1. P63/mmc Mg(10-10) on Cmc21 Ge2ON2(010): r2SCAN+rVV10 with HSE06 band edges (remark: this method failed a lab check: a barrier's change between two metals on one substrate) n-type Schottky barrier height 1.32 eV, p-type Schottky barrier height 3.14 eV
2. ZrTa2N (space group #129): the RPA on formation and cohesion (on r2SCAN's orbitals) (remark: from hcp Zr) E_f (RPA) -0.89 eV per atom
3. cubic HfO2(111)/Na3Sb(0001) heterointerface: r2SCAN+rVV10 with HSE06 band edges VBO (HfO2 relative to Na3Sb) -4.61 eV, CBO (HfO2 relative to Na3Sb) -0.0665 eV
4. Zn2SiO4(11-20) deposited on Cs2O(0001): r2SCAN+rVV10 ideal work of separation 0.517 J/m2, shortest nearest-neighbour distance across the interface 2.90 angstrom, interface dipole potential step ΔV 2.82 eV
5. WB2(0001) deposited on Ge2ON2(010): r2SCAN+rVV10 shortest nearest-neighbour distance across the interface 2.06 angstrom, interface dipole potential step ΔV -0.241 eV
6. R-3m RbTmO2(10-14) on P63/mmc MoSe2(0001), fit 2: r2SCAN+rVV10 ideal work of separation 0.364 J/m2, shortest nearest-neighbour distance across the interface 3.34 angstrom, interface dipole potential step ΔV -0.759 eV
7. HfSiO4 covered by Ni3Pt: r²SCAN (remark: a learned potential made the glass; this method failed a lab check: effective work function on HfO₂) WF_eff 4.73 eV
8. SnSb2Te4 on In2Se3-oct: r2SCAN+rVV10 (remark: unreliable, as it has next to no gap) binding energy between the layers 14.3 meV/Å^2, interlayer distance 3.52 angstrom, potential step due to the interface dipole -0.235 eV
9. PrN(100)/Lu2O3(100) heterointerface: r2SCAN+rVV10 with HSE06 band edges (remark: 4f levels left out) VBO (PrN relative to Lu2O3) 2.59 eV, CBO (PrN relative to Lu2O3) -2.71 eV
10. KTaO3(110)/SrTiO3(110) heterointerface, fit 2: r2SCAN+rVV10 with HSE06 band edges VBO (KTaO3 relative to SrTiO3) -0.257 eV, CBO (KTaO3 relative to SrTiO3) -0.162 eV
11. chalcopyrite magnesium silicon arsenide (116): r2SCAN+rVV10 surface energy σ 0.97 J/m2
12. Cmcm Fe3Al2Si4(001) on Fm-3m TiN(100): r2SCAN+rVV10 ideal work of separation 2.76 J/m2, shortest nearest-neighbour distance across the interface 1.90 angstrom, contact potential difference Φ(Fe3Al2Si4) − Φ(TiN) 1.18 eV
13. Sb2O3(100) with a Cu(111) overlayer: r2SCAN+rVV10 (remark: this method failed a lab check: a work of adhesion's change between two substrates) ideal work of separation 0.510 J/m2, work of adhesion (capped at twice the metal surface energy) 0.508 J/m2, contact angle 137 deg
14. Ir(001) on MgF2(110) (rutile structure): r2SCAN+rVV10 interfacial distance 2.22 angstrom
15. InS(100)/Si(110) heterointerface: r2SCAN+rVV10 with HSE06 band edges VBO (InS relative to Si) -1.38 eV, CBO (InS relative to Si) -0.606 eV
16. CuGaS2(101)/NdCuS2(001) heterointerface: r2SCAN+rVV10 with HSE06 band edges (remark: 4f levels left out) VBO (CuGaS2 relative to NdCuS2) 0.0632 eV, CBO (CuGaS2 relative to NdCuS2) 0.176 eV
17. TaB2(10-12) contact to Sr3As4(010): r2SCAN+rVV10 with HSE06 band edges (remark: this method failed a lab check: a barrier's change between two metals on one substrate) n-type Schottky barrier height 0.447 eV, p-type Schottky barrier height 0.683 eV
18. SnO2(110) deposited on CaSO4(100): r2SCAN+rVV10 ideal work of separation 0.462 J/m2, shortest nearest-neighbour distance across the interface 2.31 angstrom, interface dipole potential step ΔV 0.671 eV
19. MgBe2N2(0001) deposited on MgO(100), fit 2: r2SCAN+rVV10 ideal work of separation 0.510 J/m2, shortest nearest-neighbour distance across the interface 1.88 angstrom, interface dipole potential step ΔV 0.845 eV
20. Pt(100) deposited on GeSe(100): r2SCAN+rVV10 (remark: this method failed a lab check: work of separation) ideal work of separation 2.09 J/m2
21. SrGa4(103) deposited on Cs2S(101): r2SCAN+rVV10 (remark: this method failed a lab check: work of separation) ideal work of separation 0.577 J/m2
22. Ba0.5Pb0.5SnO3/YInO3 heterojunction, pseudomorphic on KTa0.75Nb0.25O3(001): a dielectric-dependent hybrid+SOC VBO (Ba0.5Pb0.5SnO3 relative to YInO3) -0.0275 eV, theoretical bandgap of Ba0.5Pb0.5SnO3 3.16 eV, theoretical bandgap of YInO3 4.83 eV
23. Rb2O(111)/TiO2(101) (P42/mnm) heterointerface: r2SCAN+rVV10 with HSE06 band edges VBO (Rb2O relative to TiO2) 2.23 eV, CBO (Rb2O relative to TiO2) 1.60 eV
24. Si2CN4(100)/BeSiN2(010) heterointerface: r2SCAN+rVV10 with HSE06 band edges VBO (Si2CN4 relative to BeSiN2) -0.482 eV, CBO (Si2CN4 relative to BeSiN2) -1.22 eV
25. TaN-terminated Ta2N(11−21) with a Ta(110) overlayer: r2SCAN+rVV10 ideal work of separation 4.53 J/m2, work of adhesion (capped at twice the metal surface energy) 4.53 J/m2, contact angle 54.2 deg, interfacial distance 2.27 angstrom
26. P4/mmm MnPt(110) on P-4m2 CdZnTe2(100) [zincblende (110)]: r2SCAN+rVV10 shortest nearest-neighbour distance across the interface 2.41 angstrom, interface dipole potential step ΔV 0.477 eV
27. Fm-3m Mg2Ge(110) on C2/m SrBi2O4(100), fit 2: r2SCAN+rVV10 ideal work of separation 0.695 J/m2, shortest nearest-neighbour distance across the interface 1.91 angstrom, interface dipole potential step ΔV 1.53 eV
28. YAlTe3 (space group #62): r²SCAN mean atomic volume 33.6 Å3/atom
29. monoclinic HfZrO4(102) [ferroelectric hafnia (210)]/YTaO4(001) heterointerface, fit 2: r2SCAN+rVV10 with HSE06 band edges VBO (HfZrO4 relative to YTaO4) 0.736 eV, CBO (HfZrO4 relative to YTaO4) 0.824 eV
30. Hf2CN (space group #123): r²SCAN B0 266 GPa
31. Al2O3 covered by AuMg: r²SCAN (remark: a learned potential made the glass) workfunction of the detached gate metal 3.42 eV, work per unit area to separate the interface without relaxation 1.53 J/m2
32. Al(111) deposited on AlNbO4(110): r2SCAN+rVV10 (remark: this method failed a lab check: work of separation) ideal work of separation 0.929 J/m2